First-principles data

Sc3IrAg2 (space group Cmmm, no. 65) by DFT-r2SCAN -> absorption of a small sphere in water (400 to 700 nm) 24 μm²/μm³, absorption of a small sphere in water (700 to 1350 nm) 8.2 μm²/μm³
LaZr3 (space group P4/mmm) by DFT-r2SCAN -> absorption of a small sphere in water (400 to 700 nm) 15 μm²/μm³, absorption of a small sphere in water (700 to 1350 nm) 3.3 μm²/μm³
V2WRh9 (space group R-3m, no. 166) by DFT-r2SCAN -> absorption of a small sphere in water (400 to 700 nm) 5.2 μm²/μm³, absorption of a small sphere in water (700 to 1350 nm) 2.0 μm²/μm³
Mg2Pd5 (space group C2/c) by DFT-r2SCAN -> absorption of a small sphere in water (400 to 700 nm) 19 μm²/μm³, absorption of a small sphere in water (700 to 1350 nm) 4.9 μm²/μm³
half-Heusler MnPdSb (space group F-43m) by DFT-r2SCAN -> absorption of a small sphere in water (400 to 700 nm) 13 μm²/μm³, absorption of a small sphere in water (700 to 1350 nm) 16 μm²/μm³
Y4Sc (space group I4/mmm) by DFT-r2SCAN -> absorption of a small sphere in water (400 to 700 nm) 22 μm²/μm³, absorption of a small sphere in water (700 to 1350 nm) 6.3 μm²/μm³
La6AsS5 (space group C2/m) by r2SCAN+rVV10 -> absorption of a small sphere in water (400 to 700 nm) 25 μm²/μm³, absorption of a small sphere in water (700 to 1350 nm) 26 μm²/μm³
Ca2Y3Pt2 (space group C2/m, no. 12) by DFT-r2SCAN -> absorption of a small sphere in water (400 to 700 nm) 30 μm²/μm³, absorption of a small sphere in water (700 to 1350 nm) 6.3 μm²/μm³